Formula; Symmetry; Functional; Remark; Result
IrBeSi; F-43m; r2SCAN; -; "crystallographic density D_x 9.16 g/cm³; electronic density of states at the Fermi level N(E_F) 0.37 per eV per atom"
ThScIn2Sn4; P4/mmm; r2SCAN+rVV10; -; net magnetization 0.00 Bohr magnetons per atom
tetragonal BaO2; I4/mmm; G0W0@r2SCAN (with r2SCAN's spin-orbit coupling added); -; "theoretical spin-orbit-corrected G0W0 minimum direct gap 4.70 eV; theoretical ΔE_g (direct minus fundamental, SOC-corrected G0W0) 0.00 eV"
cobalt iridium beryllium boride CoIrBeB₂; #129; r2SCAN; -; "crystallographic density D_x 10.42 g/cm³; E_compound − E_competing phases 111 meV/atom; cohesive energy per atom 5.89 eV atom⁻¹; electronic density of states at the Fermi level N(E_F) 0.16 per eV per atom"
AcTeBr; #129; r2SCAN; -; net magnetization 0.00 Bohr magnetons per atom
Ba5Nb8O18; P4/mmm; r2SCAN, from the optical spectrum; -; plasma frequency of the conduction electrons 3.39 eV
praseodymium palladium silicide PrPd₆Si₄; #187; r2SCAN; -; formation energy per atom -0.79 eV atom⁻¹
RbSe; P-62m; r2SCAN+rVV10; without LO-TO splitting; highest phonon wavenumber at q = 0 (without LO–TO splitting) 268 cm-1
titanium tin oxide TiSnO₃; #148; HSE06; -; average volume per atom 17.1 Å³/atom
TiNbB2F2; P3m1; r2SCAN+rVV10; -; "crystallographic density D_x 5.25 g/cm³; E_compound − E_competing phases 251 meV/atom; cohesive energy per atom 6.24 eV atom⁻¹; electronic density of states at the Fermi level N(E_F) 0.26 per eV per atom"
gadolinium fluoride GdF₃; #176; r2SCAN, Reuss's bound at 300 K; -; r2SCAN Reuss-averaged bulk modulus at 300 K 64.8 GPa
sodium lanthanum oxide NaLaO₂; #141; r2SCAN; -; electron band mass 0.46 m0